Computed values

r2SCAN+rVV10 predicts that pseudomorphic V/Cu(100) (2 monolayers) has a vacuum level relative to the Fermi level of 5.12 eV, a d_min(first layer–Cu_sub) of 2.66 Å, a Bader charge per atom in the first layer of 0.39 e, an absolute value of the Hirshfeld-projected spin moment per atom, top layer of 0.00 μB and a d-band center of the top layer relative to the Fermi level of 0.69 eV.

one-shot HSE06 on r2SCAN+rVV10 orbitals and geometries predicts that a substrate-free Hf0.5Zr0.5O2 film with a thickness of 8 cation layers, cut parallel to the (011) plane of the polar Pca21 crystal (polar axis c, Hf and Zr in alternate planes, at +1.5% biaxial strain, with 1 × (OH⁻ added on the positive face and H⁺ added on the negative face) per 39 Å² cell) (remark: not checked against measurements; sensitive to the arrangement of H; the k-mesh can miss a band edge) has a bulk-referenced electron affinity (positive polarization face) of 2.35 eV and an E_vac − E_CBM(bulk) at the negative polar face of 0.90 eV.

LAK on r2SCAN geometries gives an O atom (bonded to 3 In; 3.24 Å from the defect) at interstitial H (charge -1; as H on metal; nearest metals Zn at 1.8 Å, In at 2.0 Å, In at 2.1 Å, Zn at 3.2 Å and In at 3.3 Å) in a-InGaZnO (In:Ga:Zn = 10:1:1) (remark: such values missed their lab check; a learned potential made the glass; usually not the lowest form at this charge) a nuclear quadrupole coupling constant C_Q of ¹⁷O of 5.30 MHz.

PBEsol on HSE06 geometries gives Au_Zn in zincite (zinc monoxide) (charge 0, spin 1/2, about Cs symmetry, nucleus: Au with 3 O at 2.04 to 2.25 Å, part of the defect and with the most spin) (remark: transition-metal guests' couplings missed their lab check; the orbital term is left out, and may be large) an isotropic HFCC of gold-197 of 211 MHz and a ¹⁹⁷Au anisotropic hyperfine coupling b (A_∥ = a + 2b) of -12.8 MHz.

ωB97M-V//ωB97X-D3(BJ) predicts that the gas-phase dissociative ionization e⁻ + PhSH → Ph + SH⁺ + 2 e⁻ (parent molecule: benzenethiol) (remark: not checked against measurements) has a thermodynamic threshold energy at 0 K of 14.13 eV.

rev-vdW-DF2 gives the step Ni(CH3CH(CH3)NC(CH3)NC(CH3)CH3)* → Ni* + CH3CH(CH3)NC(CH3)NC(CH3)CH3* on the Al/Ni-terminated NiAl(110) surface (remark: this method puts whole depositions too far uphill) a reaction energy for separately adsorbed reactants and products of 0.27 eV.

r2SCAN gives Hf_i in zinc-blende Si0.5Ge0.5 (an ordered alloy, in the lowest form on its migration path) (remark: not checked against measurements) a relaxation volume in charge state 0 of 14.9 Å^3.

HSE06 (relaxed in HSE06) predicts that an interstitially incorporated O2 molecule in amorphous indium-zinc oxide (In:Zn molar ratio of 1:1) (at a site beside a void where it rests at charge 0 as a triplet O2 molecule, with O bonded to Zn at 2.39 Å, and O bonded to Zn at 2.46 Å) (remark: a learned potential made the glass; not checked against measurements, and a related check on crystals missed; one site in one model) has a trap depth E_c − E_t (0/-) of 0.64 eV.